Calculations on a 2D slab of Ga₆TeS₅ with DFT (PBE) yield a mean distance to the nearest neighbour of 2.404 Å, a height between the outermost atoms of 5.001 Å, a lattice constant a of 6.442 Å, a mean distance from S to its 3 nearest neighbours of 2.382 Å and a mean distance from Te to its 3 nearest neighbours of 2.655 Å. With PET-OMat-S (machine-learned potential), we obtain for AlCu₂Ti₃ in Pmmn, No. 59 a bulk modulus of 116 GPa. Calculations on a rock-salt indium(III) nitride(110) slab (11.7 Å film) with revPBE yield a density of states within about 0.2 eV of the Fermi level of 0.178 states/eV per atom. Calculations on Bi substituting for Si in SiC in R3m (under +2% of biaxial strain in the (111) plane, 1 in 16) with HSE06+D3(BJ) (remark: doubtful) yield a net spin moment of the cell of 0.000 μB and a largest spin moment on one atom of 0.000 μB. With rSCAN, we obtain for GaAgSbCl in R3m, No. 160 a computed band gap of 0.7 eV. With PW91, we obtain for a wurtzite cadmium(II) telluride(101̄0) slab (16.2 Å film) (remark: doubtful: it includes the strain energy of another functional's geometry) a surface energy of 0.2 J/m². Calculations on a CuPt(100) slab in C2/m, No. 12 (10.6 Å film) with DFT (PBEsol) yield a density of states within about 0.2 eV of the Fermi level of 0.864 states/eV per atom. With DFT (PBE), we obtain for a neutral Zn-on-Mg antisite in Mg3ZnO4 in Pm-3m (32-atom cell, from the pure elements) a defect formation energy of 2.9 eV. Calculations on ordered Sn₀.₂₅Si₀.₇₅ in P4̄m2, No. 115 with DFT (LDA) yield a lattice constant a of 3.998 Å, a lattice constant c of 5.697 Å, a density of 3.702 g/cm³, a mean distance to the nearest neighbour of 2.416 Å and a mean distance from Sn to its 4 nearest neighbours of 2.538 Å. With DFT (LDA), we obtain for a (111)-cut slab of caesium hexachlorogermanate (Cs₂GeCl₆) (about 11 Å thick, with Cu for the outermost Cs) an electron affinity of 6.9 eV. Calculations on AuGaGeTe2Se2 in C2 with MACE-MPA-0 (machine-learned potential) yield a shear modulus (Hill average) of 13.90 GPa, a Young's modulus (Hill average) of 35.88 GPa, a highest zone-centre vibration of the computed cell of 223.0 cm⁻¹ and an energy of mixing from AuGaGeSe4 and AuGaGeTe4 in the I-4 structure of 3.479 meV/atom. With DFT (PBEsol), we obtain for an AlGa₂P₃(112̄0) slab in P3m1, No. 156 (3.9 Å film) a surface energy of 0.7 J/m². Calculations on Hg2MgZn5S4Te4 in P1 with MACE-MPA-0+D3(BJ) (machine-learned potential) yield a shear modulus (Hill average) of 14.09 GPa, a Young's modulus (Hill average) of 38.47 GPa, a highest zone-centre vibration of the computed cell of 281.8 cm⁻¹, an energy of mixing from HgZn3S2Te2 and HgMg3S2Te2 in the Cm structure of -11.79 meV/atom, a Poisson's ratio (Hill average) of 0.366 and a longitudinal speed of sound in a polycrystal of 3.429 km/s. Calculations on GaAlO₃ in Pm, No. 6 with DFT (PBEsol) yield a static permittivity of 16. With PET-OMAD-S (machine-learned potential), we obtain for Mo₂Nb in Fmmm, No. 69 (remark: without LO-TO splitting) a top optical phonon of 227 cm⁻¹. Calculations on Cd5S2Se2Te in Imm2 with DFT (PBEsol) yield an elastic Debye temperature of 189.3 K. With DFT (r2SCAN), we obtain for an ordered In₀.₂Ga₀.₈As(112̄0) slab in R3m, No. 160 (6.1 Å film) an ionization potential of 5.2 eV. With DFT (LDA), we obtain for 1T-SnSSe a volume of 23 Å³ per atom. With DFT (PBE), we obtain for ordered AlP₀.₂₅Sb₀.₇₅ in Cm, No. 8 (remark: doubtful) a mean electronic relative permittivity of 11.42 and a long-wavelength refractive index (mean over directions) of 3.380. With DFT (PBEsol), we obtain for TaFeSn₂O₆ in Fm3̄m, No. 225 (remark: not the ground state) a density of 7.575 g/cm³, a mean distance to the nearest neighbour of 2.145 Å, a lattice constant a of 7.937 Å and a mean distance from Sn to its 12 nearest neighbours of 2.806 Å. Calculations on a Bi₂Sn₆AuPd(001) slab in P2, No. 3 (5.9 Å film) with DFT (PBEsol) yield a surface energy of 0.4 J/m². With CHGNet 0.3.0 (machine-learned potential), we obtain for an ordered Mg₀.₅Cd₀.₅Te(112̄0) slab in R3m, No. 160 (9.2 Å film) a surface energy of 0.1 J/m². With vdW-DF-cx, we obtain for tellurium at the bromine position (Te_Br) in CdI2-type magnesium dibromide in P3̄m1, No. 164 (under -0.5% of biaxial strain in the (0001) plane, 1 in 18) a net spin moment of the cell of 1 μB and a largest spin moment on one atom of 0.659 μB. With PBE+U, we obtain for AlInGa2Zn2O8 in C2/m a shear modulus (Hill average) of 76.31 GPa, a Young's modulus (Hill average) of 197.4 GPa, a highest zone-centre vibration of the computed cell of 646.9 cm⁻¹, an energy of mixing from InGaZnO4 and AlGaZnO4 in the Imma structure of 15.51 meV/atom, a Poisson's ratio (Hill average) of 0.294 and a longitudinal speed of sound in a polycrystal of 6.743 km/s. Calculations on SnCSi₆ in R3m, No. 160 with PET-OMat-S (machine-learned potential) yield an energy of formation of 0.3 eV per atom. With DFT (r2SCAN), we obtain for manganese at the titanium position (Mn_Ti) in δ-titanium dihydride (1 in 8) a lattice constant a of 4.403 Å, a mean distance from the doped site to its 8 nearest neighbours of 1.917 Å and a change in volume per atom of -0.425 %. With DFT (r2SCAN), we obtain for SnIn₂Ag₉ in P2/m, No. 10 a density of states within about 0.4 eV of the Fermi level of 0.276 states/eV per atom. With DFT (r2SCAN), we obtain for an Al₂Co(001) slab in I4/mmm, No. 139 (16.6 Å film) a surface energy of 1.8 J/m². With DFT (PBEsol), we obtain for the (11-20) surface of PbSiGe2 in R3m (8.3 Å film) a work function of 4.6 eV. Calculations on beta1-NiZn in P4/mmm with DFT (LDA) yield a density of states within about 0.2 eV of the Fermi level of 0.303 states/eV per atom and a mean Fermi velocity of 7.056 10⁵ m/s. Calculations on a L10 CuNi(110) slab (7.0 Å film) with DFT (PBEsol) yield a surface energy of 2.2 J/m². Calculations on the (110) surface of rock-salt SnSe in Fm-3m (10.5 Å film) with SCAN yield a work function of 4.1 eV. Experimentally, SnSe (Pnma) has a work function of 3.9 eV.